DFT results

Compound & Symmetry & System & Theory & Remark & Result & experiment \\
\hline
Mg₄Te₃Se & Pm3̄m, No. 221 & - & DFT-HSE06 & - & median optical excitation energy 5.464 eV; excess enthalpy over a mechanical mixture of Fm3̄m MgSe and Fm3̄m MgTe 40.05 meV per atom & - \\
Heusler ZrAu₂In & - & neutral zirconium-on-indium antisite (ZrIn), pure-element reservoirs, 32-atom supercell & DFT-PBEsol & - & E_form 0.0 eV & - \\
CrN₂ (chromium dinitride) & P6̄m2, No. 187 & (112̄0)-oriented surface, film 5.4 angstroms in thickness & DFT-r2SCAN & doubtful & electron work function 3.4 eV & - \\
Mn2SnS6 & C2/m & neutral S vacancy (next to 3 Mn), 27-atom cell, from the pure elements & BEEF-vdW & doubtful: it includes the strain energy of another functional's geometry & E_form 1.2 eV & - \\
delafossite YCuO₂ & R3̄m, No. 166 & substitutional tin on the yttrium site (SnY), 1/7 substitution & DFT-PBEsol & doubtful & calculated maximum bandgap in the neighbourhood of the Fermi energy 1.173 eV & undoped YCuO2 (phase not stated): optical gap = 3.5 eV \\
Ag₆SiSO₈ & I4₁/amd, No. 141 & substitutional sodium on the silver site (NaAg) (5-fold site), 1/12 substitution & DFT-r2SCAN & - & substitution energy -2.6 eV & - \\
Ag₂CdP₂S₆ & - & sheet & HISS & - & ionisation energy 7.2 eV & - \\
Hg3Zn2Te5 & Cm & - & DFT-HSE06 & - & calculated maximum bandgap in the neighbourhood of the Fermi energy 0.663 eV; calculated HOMO-LUMO gap 0.663 eV & - \\
Si₂CGe & Cm, No. 8 & neutral vacant silicon site (VSi) (site 8 of 8), pure-element reservoirs, 48-atom supercell & DFT (LDA) & doubtful: it includes the strain energy of another functional's geometry & E_form 0.5 eV & - \\
BaPtZn₃(110) surface & Cmc2₁, No. 36 & film 8.1 angstroms in thickness & r2SCAN+D3(BJ)-ATM & doubtful & DOS near E_F (about ±0.2 eV) 0.345 states/eV per atom & - \\
Ca₄Ni₄OF₂₃ & P1, No. 1 & - & PBEsol+U & - & highest spin magnetic moment among all atomic sites 0.812 μ_B & - \\
Mg₅Cu & - & (10-10) film, thickness ≈ 9 Å, indexed as {11-20} in the underlying hexagonal cell, Zn substituted for the outermost Mg & TM & doubtful & DOS near E_F (about ±0.2 eV) 0.434 states/eV per atom & - \\
Ca₂MoN₃(100) surface & P1̄, No. 2 & film 9.8 angstroms in thickness & DFT-HSE06 & - & calculated E_g^dir 1.734 eV & - \\
Ag₄Ge₂S₄TeSe & Cm, No. 8 & - & DFT-HSE06 & - & calculated E_g 1.5 eV & - \\
Ta₂NbIr & P4₂/mmc, No. 131 & neutral vacant niobium site (VNb), pure-element reservoirs, 32-atom supercell & SOGGA & doubtful: it includes the strain energy of another functional's geometry & E_form 3.9 eV & - \\
In₃Ga₂Al₃P₈ & Pm, No. 6 & neutral vacant phosphorus site (VP) (site 4 of 8), pure-element reservoirs, 32-atom supercell & DFT-PBEsol & doubtful & E_form 2.4 eV & - \\